Task: estimate the r2SCAN result for fluorine incorporated in place of oxygen in an amorphous InGaZnO4 network quenched at 3 kelvin per picosecond (charge -1, as a fluoride ion, with two electrons trapped near it, with F bonded to In at 2.17 Å, Zn at 2.19 Å, Zn at 2.21 Å) (remark: a learned potential made the glass; in a larger cell the conduction band may take its electrons; the ion has left its site, so it's more like an interstitial near a neutral vacancy).
Answer: ω_max of the defect (harmonic, host fixed) 346 cm^-1 and Bader charge q_Bader of that F -0.81 e